Computed values

Co diffusion in the Σ9 symmetric tilt grain boundary of fcc Cu with (221) boundary plane and [1-10] tilt axis; r2SCAN (remark: this method missed its lab check); energy barrier for migration along [1-10] of the pair formed by Co on a Cu site and a Cu vacancy 0.39 eV; energy barrier for migration along [11-4] of the pair formed by Co on a Cu site and a Cu vacancy 0.39 eV; migration energy of the Co interstitial or interstitialcy along [1-10] 0.51 eV; migration energy of the Co interstitial or interstitialcy along [11-4] 0.59 eV